Ti2VSn (P4/mmm) by HSE06 hybrid DFT (remark: without LO-TO splitting) → ω_max(Γ) 300 cm⁻¹
AsAu2PS8 (C2) by r2SCAN meta-GGA → conduction-band effective mass 1.09 m_0
Br2I3InK4 (C2/m) by PET-MAD-S 1.6+D3(BJ) (machine-learned potential) → bulk modulus B 15 GPa
Ca2LaO6Ta (R-3) by MACE-MPA-0 (machine-learned potential) → elastic tensor component C44 55.56 GPa, Poisson's ratio (Voigt–Reuss–Hill average) 0.290, polycrystalline longitudinal sound velocity 6.059 km/s, speed of sound (shear waves, polycrystal) 3.295 km/s, θ_D^el 445.6 K
Br5Li3Tl2 (C2/m) by r2SCAN meta-GGA → crystal density 4.949 g/cm^3, average nearest-neighbour interatomic distance 2.704 Å, lattice parameter a 14.63 Å, lattice parameter b 4.218 Å, cell angle beta (conventional cell) 117.4 deg, average distance d_avg from Li to the 5 nearest atoms 2.751 Å
Al4Pt (R-3m) by EAM (force field) (remark: doubtful: it relaxed to a cell whose proportions differ from the given one's by over 8%) → frequency of the lowest Γ-point optical mode (negative values denote imaginary frequencies) 62.98 cm⁻¹
CoHf2V3 (R-3m), ε_[11-20] = -2%, uniaxial by SevenNet-0 (machine-learned potential) → atomic volume 16 Å³/atom
AlO4Sb (Cmmm), in the AlAsO4 lattice by r²SCAN0 → theoretical band gap 6.8 eV